First-principles data

Calculations on Ba4Hg2As3P [Cm] with DFT-PBEsol yield an energy of mixing from Ba2HgAs2 and Ba2HgP2 in the Cmc21 structure of -2.183 meV/atom.